{"formula": "RbTlSiTeSe₂", "sg": "C2/m, #12", "xc": "r2SCAN+rVV10", "per-atom electron population of the occupied Te(5s) states": 1.8, "occupied Te 5s band centre relative to the VBM [eV]": -10.55, "per-atom electron population of the occupied Te(5p) states": 4.4, "occupied Te 5p band centre relative to the VBM [eV]": -2.14, "per-atom electron population of the occupied Se(4p) states": 4.7, "occupied Se 4p band centre relative to the VBM [eV]": -1.88}
{"formula": "Ti₃CuGa₃", "sg": "C2/m, #12", "xc": "r2SCAN", "per-atom electron population of the occupied Ga(4p) states": 2.5, "normalized first moment of the occupied Ga 4p projected density of states about E_F [eV]": -3.21}
{"formula": "skutterudite NdPt₄Ge₁₂", "xc": "r2SCAN", "per-atom electron population of the occupied Ge(4p) states": 2.6, "normalized first moment of the occupied Ge 4p projected density of states about E_F [eV]": -3.28}
{"formula": "Yb₂Sn", "sg": "P6₃/mmc, #194", "xc": "r2SCAN", "per-atom electron population of the occupied Sn(5p) states": 2.9, "normalized first moment of the occupied Sn 5p projected density of states about E_F [eV]": -2.06}